DFT results

formula; space group; case; method; remark; result
Co2FePd2Pt; Cm; -; EAM (force field); doubtful: the cell and its end members may not have kept one structure; alloy formation enthalpy from the P3m1 parent compounds FeCo2Pd3 and FeCo2Pt3 9.309 meV atom⁻¹
Li2O3Re; R-3c; -; r²SCAN; -; "near-Fermi-level density of states (DOS, window half-width ≈ 0.4 eV) 0.116 states/eV per atom; spin polarisation in the vicinity of the Fermi level 14.25 %; largest local magnetic moment (spin contribution) 1.789 Bohr magnetons"
Mn2NbZr; P4/mmm; (110)-oriented surface, 6.5 Å thick film; optPBE-vdW; -; "near-Fermi-level density of states (DOS, window half-width ≈ 0.2 eV) 1.146 states/eV per atom; spin polarisation in the vicinity of the Fermi level -44.21 %; largest local magnetic moment (spin contribution) 1.895 Bohr magnetons"
Sr2NH; R-3m; neutral Sr vacancy, 28-atom cell; PBEsol; -; "total magnetic moment per cell 2 Bohr magnetons; largest local magnetic moment (spin contribution) 0.491 Bohr magnetons"
AlCuNb; I4mm; (100)-oriented surface, 8.6 Å thick film; PBEsol; -; surface formation energy 2.32 J/m2
Ca3Au2AgIn3; P31m; neutral Au vacancy, 27-atom cell; r²SCAN; -; "avg. 1NN radial relaxation around the defect (+ outward, − inward) -0.003 Å; displacement d_max of the most displaced host atom 0.057 Å"
AsPt; P-3m1; neutral vacant As site, 36 atoms per supercell; HSE06; -; near-Fermi-level density of states (DOS, window half-width ≈ 0.4 eV) 0.333 states/eV per atom
Ge3Mg3Pd2Ru; P-62m; -; rSCAN; -; theoretical energy band gap 0.00 eV
MoSe5Te3VW2; Pm; -; LDA; doubtful: it includes the strain energy of another functional's geometry; alloy formation enthalpy from the Pm parent compounds Mo3VSe5Te3 and W3VSe5Te3 -1.809 meV atom⁻¹
IrNaS2; P-3m1; -; vdW-DF3-opt2; -; ΔHf -0.81 eV per atom
Mo2NbReS8; Pmm2; substitutional As on the S site (next to 1 Mo and 2 Re), 1/16 substitution; r²SCAN; -; near-Fermi-level density of states (DOS, window half-width ≈ 0.4 eV) 0.272 states/eV per atom
Ta8Ag; I4/mmm; (110) surface, 13.6 Å film; MS-PBEl; -; work function φ 4.71 eV
La2AsTe; P4/mmm; (110) surface, 15.6 Å film; PBEsol; doubtful; near-Fermi-level density of states (DOS, window half-width ≈ 0.2 eV) 0.439 states/eV per atom
BrHIY; P-6m2; substitutional La on the Y site (site 2 of 2), 1/8 substitution; r²SCAN+rVV10; doubtful: it includes the strain energy of another functional's geometry; energy of substitution -0.19 eV
Nb5Ta6; C2/m; neutral Nb antisite on the Ta site (site 1 of 3), 33-atom supercell, Ta-rich conditions; PET-OMAD-S (machine-learned potential); -; defect formation energy -0.01 eV
Ca2AgIn; Pmma; (100) surface, 10.5 Å film; PBEsol; -; "mean distance to the closest neighbouring atom 3.125 Å; film thickness measured between the outermost atomic centers 8.354 Å; minimum interatomic distance 2.988 Å"
Zr2TaMoC4; P1; Nb substituting for Ta, 1 in 4; r²SCAN+SOC; doubtful: the cells may differ in a second way, such as a distortion that only some of them made, so their differences needn't come from the stated change; near-Fermi-level density of states (DOS, window half-width ≈ 0.4 eV) 0.321 states/eV per atom
Al6Ir5Rh; Cmmm; (010)-oriented surface, 6.3 Å thick film; r²SCAN; -; work function φ 5.04 eV
SnGeTe; P21/m; -; r²SCAN+rVV10; -; mean atomic volume 31.5 Å3/atom
C3GeSi3Sn; Pm; neutral vacant Ge site, 32 atoms per supercell; LDA; -; near-Fermi-level density of states (DOS, window half-width ≈ 0.4 eV) 0.112 states/eV per atom
BiS6Sc3; P2_1/m; (010)-oriented surface, 5.6 Å thick film; TM; doubtful: it includes the strain energy of another functional's geometry; surface formation energy 0.92 J/m2
BiGe2O7Sb; C2; -; SG4; -; direction-averaged hole mass mh (harmonic mean) 1.318 mₑ
ordered HfSb0.25As0.5P0.25; P-6m2; (11-20)-oriented surface, 5.6 Å thick film; r²SCAN; -; "mean distance to the closest neighbouring atom 2.584 Å; film thickness measured between the outermost atomic centers 4.450 Å; minimum interatomic distance 2.527 Å"
Se8SnTi2Zr; -; neutral vacant Se site (next to 1 Sn and 2 Ti) in a sheet, 24 atoms per supercell; LAK; doubtful; electron affinity (EA) 5.22 eV
Cu6La2Sr; -; film with its surfaces parallel to the (10-10) planes, t_film ≈ 13 Å, surface ∥ parent {11-20}_hex, Li replacing the outermost Cu; WC; -; net magnetic moment μ 0.00 Bohr magnetons per atom
Ir2NbSb2Y; Pmn2_1; -; HSE06; doubtful: it includes the strain energy of another functional's geometry; ΔHf -1.01 eV per atom
Ga3N2P; C2; (100)-oriented surface, 15.2 Å thick film; r²SCAN; -; ionization energy 5.79 eV
Au6SiSr; R-3m; (10-10)-oriented surface, 5.8 Å thick film; HSE06; doubtful: it includes the strain energy of another functional's geometry; surface formation energy 0.65 J/m2
Mg2In9Sn; P4/mmm; Ca substituting for Mg, 1 in 4; HSE06; -; near-Fermi-level density of states (DOS, window half-width ≈ 0.4 eV) 0.402 states/eV per atom
Nb8Ni; I4/mmm; (100)-oriented surface, 14.3 Å thick film; PBEsol; -; surface formation energy 2.78 J/m2
In2Zr; I4_1/amd; -; r²SCAN; -; mean atomic volume 22.1 Å3/atom
Fe2V3; P4/mmm; -; PBEsol; -; bulk elastic modulus 231 GPa